Calculated properties

We ran LAK on r²SCAN geometries on an O atom (bonded to 1 In and 2 Ga; 3.15 Å from the defect) at an O vacancy holding two H (charge +2; as one H on metal and a hydroxyl; the missing O was bonded to 2 In and 1 Ga; nearest metals Ga at 1.9 Å, In at 2.1 Å, In at 2.2 Å, Ga at 3.2 Å and Ga at 3.2 Å) in In-Ga-Zn oxide (amorphous, 1:3:2 metal atomic ratio) (remark: such values missed their lab check; a learned potential made the glass) and found that its C_Q (e²qQ/h) of ¹⁷O is 5.18 MHz.

We ran LAK on r²SCAN geometries on an O atom (bonded to 3 In and 1 Zn; 2.79 Å from the defect) at interstitial H (charge -1; as H on metal; nearest metals In at 2.1 Å, In at 2.1 Å, Zn at 2.7 Å, Ga at 2.7 Å and In at 2.7 Å) in amorphous InGaZnO4 (remark: such values missed their lab check; a learned potential made the glass; usually not the lowest form at this charge) and found that its C_Q (e²qQ/h) of ¹⁷O is 1.87 MHz.

We ran HSE06 on r²SCAN geometries on an O atom (bonded to 1 In, 1 Ga and 1 Zn; 3.77 Å from the defect) at an O vacancy (charge +2; the missing O was bonded to 1 In, 1 Ga and 1 Zn; nearest metals Ga at 1.9 Å, In at 2.1 Å, Zn at 2.3 Å, Zn at 3.2 Å and Zn at 3.3 Å) in In-Ga-Zn oxide (amorphous, 1:1:4 metal atomic ratio) (remark: such values missed their lab check; a learned potential made the glass; includes a lasting rearrangement of the glass) and found that its C_Q (e²qQ/h) of ¹⁷O is 5.79 MHz.

When an O atom (bonded to 2 In and 1 Ga at 1.87 to 2.09 Å) in In-Ga-Zn oxide (amorphous, 4:2:3 metal atomic ratio) (defect-free, quenched sample 4) is calculated with LAK on r²SCAN geometries (remark: such values missed their lab check; a learned potential made the glass), the C_Q (e²qQ/h) of ¹⁷O is 4.50 MHz.